Simulation summary

r²SCAN predicts that Ba2RuPbO6 in P4/mmm, No. 123 has an energy of formation of -1.94 eV/atom.

rev-vdW-DF2 gives CuGeO2 in C2/m, No. 12 (external pressure of 3 GPa) a density of states within about 0.2 eV of the Fermi level of 0.484 states/eV per atom.

GGA-PBEsol predicts that Cd3SnTe4 in P4/mmm, No. 123 has a calculated band gap of 0.00 eV.

GGA-PBEsol predicts that WSnS4 in Cmmm has a density of 5.712 g/cm³, a mean distance to the nearest neighbour of 2.404 Å, a lattice constant a of 7.993 Å, a lattice constant b of 8.067 Å, a lattice constant c of 3.885 Å and a mean distance from the W site to its 6 nearest neighbours of 2.387 Å.